Calculated properties

At the WC level, a (110) slab of RuRhGa₂ [Fm3̄m, #225] (10.6 Å film) shows an electronic DOS in a window of about ±0.2 eV centered on the Fermi energy of 0.482 states/eV per atom. At the DFT-r2SCAN level, a (100) slab of ZrPtGe₂ [Pmn2₁, #31] (6.1 Å film) shows an electronic DOS in a window of about ±0.2 eV centered on the Fermi energy of 0.394 states/eV per atom. According to RPBE, the (001) surface of rock-salt TaC [Fm-3m] (9.0 Å film) has an electronic DOS in a window of about ±0.2 eV centered on the Fermi energy of 0.304 states/eV per atom. According to vdW-DF, the (11-20) surface of NiHI [P63/mmc] (4.4 Å film) (remark: doubtful) has an electronic DOS in a window of about ±0.2 eV centered on the Fermi energy of 0.451 states/eV per atom.